Calculated properties

We ran r2SCAN+rVV10 on a surface Co atom (bonded to H and 9 Co; level with the adsorbate-free surface's top heavy atom; one of 2 alike) beside the adsorbed product of the step NMe2* → MeN=CH2* + H* (earlier: NMe2 is adsorbed alone) on uncovered (0001) face of cobalt (surface coverage 1.19 nm⁻²) (remark: the product may have lower forms) and found that its cobalt–hydrogen bond length is 1.73 Å, its minimum Co–Co bond length is 2.41 Å and its Co-Co bond length (max) is 2.48 Å.